Computed values

crystal, system, theory, remark, ⁹¹Zr Fermi contact term A_iso [MHz]
baddeleyite (ZrO2), "O interstitial, charge -1, spin 1/2, about C1 symmetry, nucleus: Zr with 8 O at 2.08 to 2.33 Å, 2.11 Å from the atom with the most spin", r2SCAN on HSE06 geometries, this charge is never the stable one; the isotropic part is numerically unsure by about 3 MHz; the isotropic part lacks core polarization; in a test radical the isotropic part was over 25% off the all-electron value, 14.2